Calculated properties

With PET-OMAD-S (machine-learned potential), we obtain for Ir substituting for Ge in Ti4Co7Ge6 (space group Im-3m) (1 in 12) a ΔE_sub of 1.0 eV.

Calculations on substitutional Ti on the Sc site (next to 1 As, 3 P and 2 S) in Sc6As2P3S (space group P-1) (1 in every 18 substituted) with DFT-PBEsol yield a ΔE_sub of 1.3 eV.

Calculations on substitutional P on the S site (5-fold site) in LaAuS2 (space group Pbcm) (1 in every 16 substituted) with r2SCAN+rVV10 (remark: doubtful: it includes the strain energy of another functional's geometry) yield a ΔE_sub of 2.7 eV.

With r2SCAN+rVV10, we obtain for substitutional Ge on the Si site in ilmenite-type zinc metasilicate (space group R-3) (1 in every 8 substituted) a ΔE_sub of 3.2 eV.

Calculations on substitutional H on the O site (site 1 of 4) in Sr3Sn2O7 (space group Cmcm) (1 in every 28 substituted) with DFT-PBEsol yield a ΔE_sub of 4.5 eV.

With r2SCAN+rVV10, we obtain for substitutional S on the Se site (site 1 of 4) in Sc2GeSe4 (space group R3m) (1 in every 16 substituted) a ΔE_sub of -0.1 eV.

Calculations on substitutional Ti on the Ta site in TaPt2Ni (space group Pmmn) (1 in every 8 substituted) with BEEF-vdW (remark: doubtful: it includes the strain energy of another functional's geometry) yield a ΔE_sub of -0.4 eV.

Calculations on substitutional Ge on the As site in In4P3As (space group I212121) (1 in every 4 substituted) with r2SCAN+D3(BJ) yield a ΔE_sub of 1.6 eV.

With PET-OMat-S (machine-learned potential), we obtain for substitutional P on the S site (next to 1 Cr and 2 Sb) in Sb2CrS6 (space group P-1) (1 in every 24 substituted) (remark: doubtful: it includes the strain energy of another functional's geometry) a ΔE_sub of 1.3 eV.

With rev-vdW-DF2, we obtain for substitutional Sn on the In site (site 2 of 2) in In3AlP2As2 (space group Amm2) (1 in every 12 substituted) (remark: doubtful: it includes the strain energy of another functional's geometry) a ΔE_sub of 0.8 eV.

Calculations on substitutional O on the S site in RhBiS2 (space group R-3m) (1 in every 14 substituted) with optPBE-vdW yield a ΔE_sub of -0.4 eV.

With DFT-HSE06, we obtain for substitutional Mg on the Al site in antiperovskite Ti3AlC (1 in every 8 substituted) (remark: doubtful: it includes the strain energy of another functional's geometry) a ΔE_sub of 1.2 eV.

Calculations on substitutional N on the Te site in A15 Nb3Te (1 in every 8 substituted) with PET-OMat-S (machine-learned potential) yield a ΔE_sub of 2.2 eV.

Calculations on substitutional As on the Rh site in WRh3 (space group P63/mmc) (1 in every 18 substituted) with SCAN (remark: doubtful: it includes the strain energy of another functional's geometry) yield a ΔE_sub of 1.2 eV.

Calculations on substitutional Cd on the Mo site in A15 Mo3Ir (1 in every 24 substituted) with DFT-r2SCAN yield a ΔE_sub of 1.4 eV.

Calculations on substitutional Cl on the O site (5-fold site) in Rb2Sb2Al2O7 (space group P-3m1) (1 in every 14 substituted) with WC (remark: doubtful: it includes the strain energy of another functional's geometry) yield a ΔE_sub of 2.4 eV.